Calculations on In3Rh2Fe [P4/mmm] with PBEsol (remark: not the ground state) yield a lowest zone-centre optic mode frequency (negative when imaginary) of 81.09 1/cm.